{"formula": "H at an interstitial site in amorphous In-Ga-Zn oxide (In:Ga:Zn = 2:2:1 at. ratio)", "case": "168-atom cell, configuration 8, Fermi energy at the conduction band edge, ½H2 reference", "xc": "HSE06 (relaxed in HSE06)", "remark": "a learned potential made the glass; the activation energy is too high, to judge by measurements", "formation plus migration energy for long-range diffusion, from the lowest-energy site, charge state +1 [eV]": 0.19}